Zr2VC [P-6m2, No. 187] / BEEF-vdW / electronic DOS in a window of about ±0.2 eV centered on the Fermi energy: 1.160 states/eV per atom
Fe2RuZn3 [P4/mmm, No. 123] / AM05 / electronic DOS in a window of about ±0.2 eV centered on the Fermi energy: 0.723 states/eV per atom / DOS spin polarization near EF: -49.67 % / largest atomic spin magnetic moment: 2.312 μ_B